| compound | case | method | remark | log10 uptake rate on W(110) minus log10 uptake rate on SiO2 at 150 °C |
|---|---|---|---|---|
| W(110) (clean) vs. a-SiO2 (4.1 OH nm⁻²) | initial uptake of HfCl4 after the inhibitor trimethoxy(propyl)silane (100 Pa; a full layer wherever it stays), precursor partial pressure 10 Pa | transition-state theory on optB88-vdW//r2SCAN+rVV10 (no better than guessing on published processes) | r2SCAN+rVV10 missed its lab check on sticking probabilities; first steps on ideal surfaces, not a film's selectivity; one patch of a glass that a learned potential made; the slab has a lower form; this approach missed its lab check on selectivity | 0.0 |